## MgTiGa2 (space group P4/mmm)
PBEsol+DMFT results
computed band gap: 0.00 eV

## hexagonal zinc molybdenum nitride (ZnMoN2) (space group P63/mmc, no. 194), (10-10) in-plane biaxial strain of -1.5%
HSE06 results
computed band gap: 1.03 eV

## tetragonal YScO2H2 (space group P-4m2, no. 115)
HSE06 results
computed band gap: 4.41 eV

## trigonal In5AlP4Sb2 (space group P3m1, no. 156), [1-100] axis strained by +1.5%, remaining dimensions unchanged
PBEsol results
computed band gap: 0.00 eV

## Ga7NSb6 (space group R3m)
HSE06 results
computed band gap: 0.00 eV

## cubic intermetallic MgLaScCd (space group F-43m, no. 216), [100] axis strained uniaxially by +1%
HSE06 results
computed band gap: 0.00 eV

## rhombohedral CaMgPH (space group R-3m, no. 166)
PBEsol results
computed band gap: 1.06 eV

## rhombohedral sodium beryllium arsenide (Na4BeAs2) (space group R-3m, no. 166)
HSE06 results
computed band gap: 1.27 eV